Q: What does r²SCAN give for a Ga atom (bonded to 4 O; 3.18 Å from the defect) at an O vacancy holding one H (charge -1; as H on metal; the missing O was bonded to 2 Ga and 2 Zn; nearest metals Zn at 1.3 Å, Zn at 1.6 Å, Ga at 2.3 Å, In at 2.8 Å and Ga at 3.2 Å) in amorphous InGaZnO4 (cooled at 3 K/ps) (remark: such values missed their lab check; a learned potential made the glass; it may ionize in a larger cell; metals trap two of the electrons, and in HSE06 such forms are almost never as stable as charge +1)?
A: The quadrupole coupling C_Q of ⁷¹Ga is 21.0 MHz and the field-gradient asymmetry η is 0.76.